First-principles data

- RbPSe2 in Imm2: the Bethe-Salpeter equation (on r²SCAN's bands) S1 exciton binding energy (BSE) 2.189 eV, E(first bright exciton) − E(S1) 1244 meV, first bright exciton's total oscillator strength 0.73 per nm³, oscillator strength of the first bright exciton along its strongest polarization direction 2.2 per nm³, exciton singlet–triplet splitting 594.2 meV
- ZrIBr in C2/m: r²SCAN+rVV10 minimum directional electron effective mass 0.42 m_e, m*_DOS,e 5.06 m_e, CB to CB+1 separation ΔE at the CBM k-point 0.95 eV, minimum energy separation to the next conduction band for states near the CBM 0.66 eV, minimum eigenvalue of the hole effective-mass tensor 0.76 m_e, largest principal effective mass of holes 1.40 m_e